G₀W₀@r2SCAN gives CaB2C6 [Fmm2] a calculated direct–fundamental quasiparticle gap difference (G₀W₀, electron–hole interaction neglected) of 0.00 eV.
G₀W₀@r2SCAN gives SrB2Se4 [I422] a calculated direct–fundamental quasiparticle gap difference (G₀W₀, electron–hole interaction neglected) of 0.29 eV.
G₀W₀@r2SCAN predicts that SrAl2O4 [P21] has a calculated direct–fundamental quasiparticle gap difference (G₀W₀, electron–hole interaction neglected) of 0.09 eV.
G₀W₀@r2SCAN predicts that P2Cl4 [P21/c] has a calculated direct–fundamental quasiparticle gap difference (G₀W₀, electron–hole interaction neglected) of 0.00 eV.
G₀W₀@r2SCAN gives Sn2O3 [P21/c] a calculated direct–fundamental quasiparticle gap difference (G₀W₀, electron–hole interaction neglected) of 0.02 eV.
G₀W₀@r2SCAN gives ZnBe3Se4 [P-43m] a calculated direct–fundamental quasiparticle gap difference (G₀W₀, electron–hole interaction neglected) of 0.00 eV.
G₀W₀@r2SCAN predicts that RbInTe2 [I4/mcm] has a calculated direct–fundamental quasiparticle gap difference (G₀W₀, electron–hole interaction neglected) of 0.28 eV.
G₀W₀@r2SCAN predicts that β-Al2TiO5 has a calculated direct–fundamental quasiparticle gap difference (G₀W₀, electron–hole interaction neglected) of 0.23 eV.
G₀W₀@r2SCAN gives LaYO3 [Ibca] a calculated direct–fundamental quasiparticle gap difference (G₀W₀, electron–hole interaction neglected) of 0.00 eV.
G₀W₀@r2SCAN predicts that Y2MoO6 [P212121] has a calculated direct–fundamental quasiparticle gap difference (G₀W₀, electron–hole interaction neglected) of 0.02 eV.
G₀W₀@r2SCAN gives AgAlGeSe4 [I-4] a calculated direct–fundamental quasiparticle gap difference (G₀W₀, electron–hole interaction neglected) of 0.16 eV.
G₀W₀@r2SCAN gives cubic spinel ZnIn2O4 a calculated direct–fundamental quasiparticle gap difference (G₀W₀, electron–hole interaction neglected) of 0.03 eV.
G₀W₀@r2SCAN predicts that C16H10N2 [P21/c] has a calculated direct–fundamental quasiparticle gap difference (G₀W₀, electron–hole interaction neglected) of 0.12 eV.
G₀W₀@r2SCAN gives Ba3Hf2O7 [I4/mmm] a calculated direct–fundamental quasiparticle gap difference (G₀W₀, electron–hole interaction neglected) of 0.10 eV.
G₀W₀@r2SCAN predicts that orthorhombic YF3 has a calculated direct–fundamental quasiparticle gap difference (G₀W₀, electron–hole interaction neglected) of 0.00 eV.
G₀W₀@r2SCAN gives Rb3YF6 [I4/mmm] a calculated direct–fundamental quasiparticle gap difference (G₀W₀, electron–hole interaction neglected) of 0.02 eV.
G₀W₀@r2SCAN gives GaSI [Pnnm] a calculated direct–fundamental quasiparticle gap difference (G₀W₀, electron–hole interaction neglected) of 0.00 eV.
G₀W₀@r2SCAN gives Y2WO6 [P212121] a calculated direct–fundamental quasiparticle gap difference (G₀W₀, electron–hole interaction neglected) of 0.06 eV.
G₀W₀@r2SCAN predicts that Ba3Sr2Cl10 [R-3m] has a calculated direct–fundamental quasiparticle gap difference (G₀W₀, electron–hole interaction neglected) of 0.27 eV.
G₀W₀@r2SCAN predicts that BaB2Se6 [Cmce] has a calculated direct–fundamental quasiparticle gap difference (G₀W₀, electron–hole interaction neglected) of 0.00 eV.
G₀W₀@r2SCAN predicts that Tl2Sn2S5 [C2/c] has a calculated direct–fundamental quasiparticle gap difference (G₀W₀, electron–hole interaction neglected) of 0.05 eV.
G₀W₀@r2SCAN gives BaCdS2 [Pnma] a calculated direct–fundamental quasiparticle gap difference (G₀W₀, electron–hole interaction neglected) of 0.00 eV.
G₀W₀@r2SCAN gives YScO3 [Pnma] a calculated direct–fundamental quasiparticle gap difference (G₀W₀, electron–hole interaction neglected) of 0.04 eV.
G₀W₀@r2SCAN predicts that KLiTiF6 [Pnma] has a calculated direct–fundamental quasiparticle gap difference (G₀W₀, electron–hole interaction neglected) of 0.00 eV.
G₀W₀@r2SCAN gives berlinite-type GaPO4 a calculated direct–fundamental quasiparticle gap difference (G₀W₀, electron–hole interaction neglected) of 0.14 eV.
G₀W₀@r2SCAN gives Al4CO4 [Cmc21] a calculated direct–fundamental quasiparticle gap difference (G₀W₀, electron–hole interaction neglected) of 0.14 eV.
G₀W₀@r2SCAN predicts that CdBeO2 [I-42d] has a calculated direct–fundamental quasiparticle gap difference (G₀W₀, electron–hole interaction neglected) of 0.11 eV.
G₀W₀@r2SCAN predicts that NaTlS3 [Cm] has a calculated direct–fundamental quasiparticle gap difference (G₀W₀, electron–hole interaction neglected) of 0.21 eV.
G₀W₀@r2SCAN predicts that ilmenite-type MgSnO3 [R-3] has a calculated direct–fundamental quasiparticle gap difference (G₀W₀, electron–hole interaction neglected) of 0.22 eV.
G₀W₀@r2SCAN predicts that SrCaGe [Pnma] has a calculated direct–fundamental quasiparticle gap difference (G₀W₀, electron–hole interaction neglected) of 0.02 eV.
G₀W₀@r2SCAN predicts that Hf3SnO8 [P2] has a calculated direct–fundamental quasiparticle gap difference (G₀W₀, electron–hole interaction neglected) of 0.13 eV.
G₀W₀@r2SCAN gives geikielite (MgTiO3) [R-3] a calculated direct–fundamental quasiparticle gap difference (G₀W₀, electron–hole interaction neglected) of 0.02 eV.